amorphous ternary oxide containing indium and gallium in a mole ratio of 1 to 2, In atom (neighbours O at 2.08, 2.10, 2.14, 2.14 and 2.45 Å; nearest metal Ga at 2.99 Å; 2.11 Å from the defect) at an O vacancy (charge +2; the missing O was bonded to 2 In and 1 Ga; nearest metals In at 2.1 Å, Ga at 2.2 Å, In at 2.5 Å, In at 2.9 Å and In at 3.1 Å) by LAK ΔSCF on r2SCAN geometries (remark: not checked against measurements; a learned potential made the glass; includes a lasting rearrangement of the glass; without the cell's charged background, about 0.2 eV higher per unit of positive charge) -> In 3d BE shift vs. mean In BE of the defect-free film 0.60 eV
amorphous HfO2/amorphous In2O3 heterostructure, In atom (bonded to 5 O at 2.11 to 2.34 Å; 2.8 Å from the defect's centre; 3.4 Å into the amorphous In2O3 from the interface) at an O vacancy with 2 N in place of 2 O beside it (charge +5; spin moment 1 μB; 0.7 Å into the amorphous In2O3 from the interface) in a stack by PBEsol ΔSCF on HSE06 geometries (remark: atoms' shifts narrowly missed their lab check; one small model of the interface; the mean of any spin-split line; includes a wider rearrangement of the stack; an unsure alignment; atoms move off their sites; the defect has rebonded away from its first site) -> ΔE_B(In 3d) relative to the same atom in the defect-free system 0.71 eV
amorphous 3:2:1 indium-gallium-zinc oxide, In atom (with a share of the trapped electrons; neighbours O at 2.15, 2.25 and 2.32 Å; nearest metal Ga at 2.67 Å; 3.34 Å from the defect) at interstitial H (charge -1; as a hydroxyl; nearest metals Ga at 2.4 Å, Ga at 2.5 Å, In at 2.6 Å, In at 2.9 Å and Ga at 3.3 Å) by LAK ΔSCF on r2SCAN geometries (remark: not checked against measurements; a learned potential made the glass; metals trap two of the electrons, and in HSE06 such forms are almost never as stable as charge +1; without the cell's charged background, about 0.2 eV higher per unit of positive charge) -> In 3d BE shift vs. mean In BE of the defect-free film -0.28 eV
amorphous 10:1:1 indium-gallium-zinc oxide, In atom (with a share of the trapped electrons; neighbours O at 2.09, 2.19 and 2.26 Å; nearest metal Ga at 2.71 Å; 2.02 Å from the defect) at an O vacancy holding one H (charge -1; as H on metal; the missing O was bonded to 4 In; nearest metals In at 2.0 Å, In at 2.5 Å, In at 2.5 Å, Ga at 2.7 Å and In at 3.2 Å) by r2SCAN ΔSCF (remark: not checked against measurements; a learned potential made the glass; it may ionize in a larger cell; metals trap two of the electrons, and in HSE06 such forms are almost never as stable as charge +1; includes a lasting rearrangement of the glass; without the cell's charged background, about 0.2 eV higher per unit of positive charge) -> In 3d BE shift vs. mean In BE of the defect-free film -0.53 eV
amorphous 1:1:4 indium-gallium-zinc oxide, In atom (with a share of the trapped electrons; neighbours O at 2.18, 2.22, 2.37 and 2.41 Å; nearest metal Zn at 2.70 Å; 1.45 Å from the defect) at an O vacancy with one H 3.0 Å away (charge -1; as H on metal; the missing O was bonded to 1 In and 2 Zn; the metals nearest to the vacant site are In at 1.5 Å, Zn at 1.7 Å, Zn at 2.6 Å, Ga at 3.1 Å and Zn at 3.1 Å) by HSE06 ΔSCF on r2SCAN geometries (remark: not checked against measurements; a learned potential made the glass; metals trap two of the electrons, and in HSE06 such forms are almost never as stable as charge +1; without the cell's charged background, about 0.2 eV higher per unit of positive charge) -> In 3d BE shift vs. mean In BE of the defect-free film -0.26 eV
amorphous ternary oxide containing indium and zinc in a mole ratio of 5 to 1, metal with a share of the trapped electrons at an O vacancy holding one H (charge -1; with two electrons trapped on metals) by HSE06 ΔSCF on r2SCAN geometries (remark: not checked against measurements; a learned potential made the glass; without the cell's charged background, about 0.2 eV higher per unit of positive charge; most sites may ionize in a larger cell; some sites aren't minima in HSE06; most sites are probably less stable than at charge +1) -> avg. ΔBE(In 3d) (21 In sites, vs. mean In BE of the defect-free film) -0.34 eV, minimum In 3d core-level shift (CLS) across 21 In sites, referenced to the mean In binding energy in the defect-free film -0.77 eV, shift in In 3d core-electron binding energy (ΔCEBE) from the In average of the film without defects, maximum of 21 indium sites 0.15 eV, In 3d ⟨ΔE_b⟩ over the 5 sites with bonds to 3 O (zero at the mean In binding energy of the film without defects) -0.24 eV, In 3d ⟨ΔE_b⟩ over the 12 sites with bonds to 4 O (zero at the mean In binding energy of the film without defects) -0.38 eV
amorphous 1:2:1 indium-gallium-zinc oxide, In atom (with a share of the trapped electrons; neighbours O at 2.19 and 2.26 Å; nearest metal Zn at 2.93 Å; 2.32 Å from the defect) at an O vacancy holding one H (charge -1; as H on metal; the missing O was bonded to 1 In and 2 Zn; nearest metals Zn at 1.7 Å, Zn at 1.9 Å, In at 2.3 Å, Ga at 3.3 Å and Ga at 3.7 Å) by r2SCAN ΔSCF (remark: not checked against measurements; a learned potential made the glass; metals trap two of the electrons, and in HSE06 such forms are almost never as stable as charge +1; without the cell's charged background, about 0.2 eV higher per unit of positive charge) -> In 3d BE shift vs. mean In BE of the defect-free film 0.01 eV
amorphous Al2O3/amorphous In3GaZn2O8 heterostructure, In atom (bonded to 4 O at 2.09 to 2.15 Å and 1 F at 2.24 Å; bonded to the added F; 0.7 Å into the amorphous Al2O3 from the interface) at an O vacancy with added F (charge +1; 1.2 Å into the amorphous In3GaZn2O8 from the interface) in a stack by HSE06 ΔSCF (remark: atoms' shifts narrowly missed their lab check; one small model of the interface) -> ΔE_B(In 3d) relative to the same atom in the defect-free system 0.76 eV
amorphous HfO2/amorphous InGaZnO4 heterostructure, In atom (bonded to 4 O at 2.01 to 2.18 Å; 2.4 Å from the defect's centre; 1.5 Å into the amorphous InGaZnO4 from the interface) at an O vacancy (charge 0; 2.4 Å into the amorphous InGaZnO4 from the interface) in a stack by r2SCAN ΔSCF on HSE06 geometries (remark: atoms' shifts narrowly missed their lab check; one small model of the interface; includes a wider rearrangement of the stack; atoms move off their sites) -> In 3d core-electron binding energy shift (ΔCEBE), zeroed at the interior average of the amorphous InGaZnO4 film without the defect -0.19 eV
low-density a-InGaZnO4 (ρ = 4.75 g/cm³), In atom (with a share of the trapped electrons; neighbours O at 2.16, 2.23, 2.25, 2.41 and 2.43 Å; nearest metal Zn at 2.91 Å; 1.75 Å from the defect) at an O vacancy holding one H (charge -1; as H on metal; the missing O was bonded to 3 In; nearest metals In at 1.7 Å, In at 1.7 Å, In at 2.2 Å, Zn at 3.1 Å and Zn at 3.3 Å) by LAK ΔSCF on r2SCAN geometries (remark: not checked against measurements; a learned potential made the glass; it may ionize in a larger cell; metals trap two of the electrons, and in HSE06 such forms are almost never as stable as charge +1; without the cell's charged background, about 0.2 eV higher per unit of positive charge) -> In 3d BE shift vs. mean In BE of the defect-free film -0.48 eV
amorphous 2:1:2 indium-gallium-zinc oxide, In atom (with a share of the trapped electrons; neighbours O at 2.10, 2.15, 2.32 and 2.49 Å; nearest metal Zn at 2.54 Å; 1.97 Å from the defect) at an O vacancy with one H 2.2 Å away (charge -1; as H on metal; the missing O was bonded to 2 In and 1 Zn; the metals nearest to the vacant site are Zn at 1.7 Å, In at 2.0 Å, In at 2.4 Å, Zn at 2.9 Å and Ga at 3.5 Å) by LAK ΔSCF on r2SCAN geometries (remark: not checked against measurements; a learned potential made the glass; metals trap two of the electrons, and in HSE06 such forms are almost never as stable as charge +1; without the cell's charged background, about 0.2 eV higher per unit of positive charge) -> In 3d BE shift vs. mean In BE of the defect-free film -0.51 eV
amorphous In-Zn oxide (In:Zn = 1:1), In atom (with a share of the trapped electrons; neighbours O at 2.15, 2.29, 2.29, 2.36 and 2.38 Å; nearest metal Zn at 2.79 Å; 3.97 Å from the defect) at an O vacancy holding one H (charge -1; as H on metal; the missing O was bonded to 1 In and 2 Zn; nearest metals Zn at 1.8 Å, In at 2.4 Å, Zn at 2.4 Å, In at 3.4 Å and Zn at 3.7 Å) by HSE06 ΔSCF on r2SCAN geometries (remark: not checked against measurements; a learned potential made the glass; it may ionize in a larger cell; metals trap two of the electrons, and in HSE06 such forms are almost never as stable as charge +1; without the cell's charged background, about 0.2 eV higher per unit of positive charge) -> In 3d BE shift vs. mean In BE of the defect-free film -0.89 eV
amorphous ternary oxide containing indium and gallium in a mole ratio of 1 to 1, In atom (neighbours O at 2.17, 2.17, 2.20, 2.21, 2.22 and 2.30 Å; nearest metal Ga at 3.09 Å), defect-free, melt-quenched sample 8 by r2SCAN ΔSCF (remark: not checked against measurements; a learned potential made the glass) -> In 3d BE shift vs. mean In BE of the defect-free film -0.15 eV
amorphous ternary oxide containing indium and gallium in a mole ratio of 2 to 1, In atom (neighbours O at 2.16, 2.19, 2.24, 2.24 and 2.29 Å; H at 1.89 Å; nearest metal In at 3.29 Å; 1.89 Å from the defect) at an O vacancy holding one H (charge +1; as H on metal; the missing O was bonded to 4 In; nearest metals In at 2.0 Å, In at 2.2 Å, In at 2.3 Å, In at 2.6 Å and In at 3.6 Å) by LAK ΔSCF on r2SCAN geometries (remark: not checked against measurements; a learned potential made the glass; without the cell's charged background, about 0.2 eV higher per unit of positive charge) -> In 3d BE shift vs. mean In BE of the defect-free film 0.13 eV
amorphous In-Zn oxide (In:Zn = 2:1), In atom (with a share of the trapped electrons; neighbours O at 2.16, 2.16, 2.29 and 2.34 Å; nearest metal In at 3.08 Å; 2.77 Å from the defect) at interstitial H (charge -1; as a hydroxyl; nearest metals Zn at 2.3 Å, In at 2.5 Å, In at 2.7 Å, In at 2.8 Å and In at 2.9 Å) by r2SCAN ΔSCF (remark: not checked against measurements; a learned potential made the glass; it may ionize in a larger cell; metals trap two of the electrons, and in HSE06 such forms are almost never as stable as charge +1; without the cell's charged background, about 0.2 eV higher per unit of positive charge) -> In 3d BE shift vs. mean In BE of the defect-free film -0.21 eV
amorphous Al2O3/amorphous InGa3Zn2O8 heterostructure, In atom (bonded to 6 O at 2.06 to 2.41 Å; 2.3 Å from the defect's centre; 5.4 Å into the amorphous InGa3Zn2O8 from the other interface) at an O vacancy (charge 0; 6.5 Å into the amorphous InGa3Zn2O8 from the interface) in a stack by r2SCAN ΔSCF on HSE06 geometries (remark: atoms' shifts narrowly missed their lab check; one small model of the interface) -> In 3d core-electron binding energy shift (ΔCEBE), zeroed at the interior average of the amorphous InGa3Zn2O8 film without the defect 0.21 eV
amorphous 4:1:1 indium-gallium-zinc oxide, In atom (neighbours O at 2.02, 2.04, 2.16 and 2.38 Å; H at 1.78 Å; nearest metal Zn at 3.11 Å; 1.78 Å from the defect) at an O vacancy holding two H (charge 0; as two H on metals; the missing O was bonded to 3 In; nearest metals In at 2.1 Å, In at 2.2 Å, In at 2.2 Å, In at 3.0 Å and In at 3.4 Å) by HSE06 ΔSCF on r2SCAN geometries (remark: not checked against measurements; a learned potential made the glass) -> In 3d BE shift vs. mean In BE of the defect-free film -0.10 eV
amorphous In-Ga oxide (In:Ga = 1:5), In atom (with a share of the trapped electrons; neighbours O at 2.11, 2.19, 2.24 and 2.30 Å; nearest metal Ga at 2.62 Å; 3.51 Å from the defect) at an O vacancy holding one H (charge -1; as H on metal; the missing O was bonded to 3 Ga; nearest metals Ga at 1.9 Å, Ga at 2.1 Å, Ga at 2.2 Å, Ga at 3.2 Å and Ga at 3.3 Å) by HSE06 ΔSCF on r2SCAN geometries (remark: not checked against measurements; a learned potential made the glass; metals trap two of the electrons, and in HSE06 such forms are almost never as stable as charge +1; without the cell's charged background, about 0.2 eV higher per unit of positive charge) -> In 3d BE shift vs. mean In BE of the defect-free film -0.86 eV
amorphous 5:1:3 indium-gallium-zinc oxide, In atom (neighbours O at 2.07, 2.09, 2.09, 2.16 and 2.24 Å; nearest metal Zn at 2.98 Å; 2.87 Å from the defect) at interstitial H (charge +1; as a hydroxyl; nearest metals Ga at 2.5 Å, In at 2.6 Å, In at 2.6 Å, In at 2.9 Å and In at 3.1 Å) by r2SCAN ΔSCF (remark: not checked against measurements; a learned potential made the glass; without the cell's charged background, about 0.2 eV higher per unit of positive charge) -> In 3d BE shift vs. mean In BE of the defect-free film 0.21 eV
amorphous ternary oxide containing indium and zinc in a mole ratio of 1 to 3, In atom (with a share of the trapped electrons; neighbours O at 2.10, 2.13, 2.26, 2.36 and 2.36 Å; nearest metal Zn at 3.00 Å; 2.18 Å from the defect) at an O vacancy (charge 0; the missing O was bonded to 2 In and 2 Zn; nearest metals Zn at 1.8 Å, In at 2.2 Å, In at 2.2 Å, Zn at 2.4 Å and Zn at 3.1 Å) by LAK ΔSCF on r2SCAN geometries (remark: not checked against measurements; a learned potential made the glass; it may ionize in a larger cell) -> In 3d BE shift vs. mean In BE of the defect-free film 0.09 eV
amorphous 2:1:3 indium-gallium-zinc oxide, In atom (neighbours O at 2.08, 2.08, 2.15, 2.23 and 2.25 Å; nearest metal Ga at 2.91 Å; 2.35 Å from the defect) at an O vacancy (charge +2; the missing O was bonded to 2 In and 1 Zn; nearest metals In at 2.3 Å, In at 2.5 Å, Zn at 2.8 Å, Ga at 2.9 Å and Ga at 3.0 Å) by r2SCAN ΔSCF (remark: not checked against measurements; a learned potential made the glass; without the cell's charged background, about 0.2 eV higher per unit of positive charge) -> In 3d BE shift vs. mean In BE of the defect-free film 0.25 eV
zinc-blende InP, Re_In defect, charge 0, atom: In with 4 P at 2.56 to 2.61 Å, 4.1 Å from the defect by PBEsol ΔSCF on r2SCAN geometries (remark: such values missed their lab check, which had only other elements; one k-point can split like atoms by about 0.3 eV) -> ΔE_B(In 3d) relative to the perfect crystal -0.14 eV
amorphous 2:3:1 indium-gallium-zinc oxide, In atom (with a share of the trapped electrons; neighbours O at 2.11, 2.21, 2.23, 2.37 and 2.38 Å; nearest metal In at 2.80 Å; 4.42 Å from the defect) at an O vacancy holding one H (charge -1; as H on metal; the missing O was bonded to 3 In and 1 Ga; nearest metals Ga at 2.0 Å, In at 2.3 Å, In at 2.3 Å, In at 2.4 Å and Ga at 2.8 Å) by r2SCAN ΔSCF (remark: not checked against measurements; a learned potential made the glass; it may ionize in a larger cell; metals trap two of the electrons, and in HSE06 such forms are almost never as stable as charge +1; includes a lasting rearrangement of the glass; without the cell's charged background, about 0.2 eV higher per unit of positive charge) -> In 3d BE shift vs. mean In BE of the defect-free film -0.71 eV
amorphous 5:1:6 indium-gallium-zinc oxide, nearest metal to an H on metal at an O vacancy holding one H (charge -1; with two electrons trapped on metals) by r2SCAN ΔSCF (remark: not checked against measurements; a learned potential made the glass; without the cell's charged background, about 0.2 eV higher per unit of positive charge; most sites may ionize in a larger cell; some sites include a lasting rearrangement of the glass; most sites are probably less stable than at charge +1) -> avg. ΔBE(In 3d) (8 In sites, vs. mean In BE of the defect-free film) -0.08 eV, minimum In 3d core-level shift (CLS) across 8 In sites, referenced to the mean In binding energy in the defect-free film -0.48 eV, shift in In 3d core-electron binding energy (ΔCEBE) from the In average of the film without defects, maximum of 8 indium sites 0.24 eV